formula	symmetry	theory	result
Gd2WO6	P212121	r2SCAN meta-GGA	valence-band separation E_v1 − E_v2 within the VBM spin channel 0.00 eV
cubic InRu2Zr	Fm-3m	r2SCAN meta-GGA	4d orbital population per Ru atom (occupied states) 7.4; occupied Ru 4d band center relative to the Fermi level -1.69 eV; 4d orbital population per Zr atom (occupied states) 2.9; occupied Zr 4d band center relative to the Fermi level -2.20 eV; 5s orbital population per In atom (occupied states) 1.1; occupied In 5s band center relative to the Fermi level -6.16 eV